We ran r2SCAN on orthorhombic Sc3Ni (Pnma, No. 62) and found that its ε_2^inter(0.5 eV) is 41, its ε_2^inter(0.75 eV) is 30, its ε_2^inter(1 eV) is 28, its ε_2^inter(1.25 eV) is 28, its ε_2^inter(1.5 eV) is 25 and its ε_2^inter(2 eV) is 19.

We ran r2SCAN on tetragonal MnPd5Sb (P4/mmm, No. 123) and found that its ε_2^inter(3 eV) is 11 and its ε_2^inter(5 eV) is 4.9.

We ran r2SCAN on tetragonal MnPd6Al (P4/mmm, No. 123) and found that its ε_2^inter(3 eV) is 11 and its ε_2^inter(5 eV) is 5.6.

We ran r2SCAN on orthorhombic TaRh6Be5 (Immm, No. 71) and found that its ε_2^inter(0.5 eV) is 94, its ε_2^inter(0.75 eV) is 45, its ε_2^inter(1 eV) is 25, its ε_2^inter(1.25 eV) is 21, its ε_2^inter(1.5 eV) is 20 and its ε_2^inter(2 eV) is 20.

We ran r2SCAN on hexagonal ZrAuZn4 (P6/mmm, No. 191) and found that its ε_2^inter(3 eV) is 11 and its ε_2^inter(5 eV) is 12.

We ran r2SCAN on tetragonal LaOsSi3 (I4mm, No. 107) and found that its ε_2^inter(3 eV) is 14 and its ε_2^inter(5 eV) is 11.

We ran r2SCAN on Ni2VAl (Fm-3m) and found that its ε_2^inter(3 eV) is 25 and its ε_2^inter(5 eV) is 5.7.

When YAgGa (P-6m2) is calculated with r2SCAN, the ε_2^inter(3 eV) is 8.0 and the ε_2^inter(5 eV) is 8.6.

We ran r2SCAN on LaAgAuAl2 (I-4m2) and found that its ε_2^inter(3 eV) is 5.4 and its ε_2^inter(5 eV) is 8.4.

When tetragonal SrRhGa (P4/nmm, No. 129) is calculated with r2SCAN, the ε_2^inter(0.5 eV) is 14, the ε_2^inter(0.75 eV) is 33, the ε_2^inter(1 eV) is 60, the ε_2^inter(1.25 eV) is 32, the ε_2^inter(1.5 eV) is 21 and the ε_2^inter(2 eV) is 14.

When monoclinic Y4Ni2AlGe4 (C2/m, No. 12) is calculated with r2SCAN, the ε_2^inter(0.5 eV) is 26, the ε_2^inter(0.75 eV) is 21, the ε_2^inter(1 eV) is 25, the ε_2^inter(1.25 eV) is 22, the ε_2^inter(1.5 eV) is 21 and the ε_2^inter(2 eV) is 22.

We ran r2SCAN+rVV10 on orthorhombic Y5Si2Bi2 (Cmce, No. 64) and found that its ε_2^inter(0.5 eV) is 27, its ε_2^inter(0.75 eV) is 17, its ε_2^inter(1 eV) is 19, its ε_2^inter(1.25 eV) is 14, its ε_2^inter(1.5 eV) is 16 and its ε_2^inter(2 eV) is 16.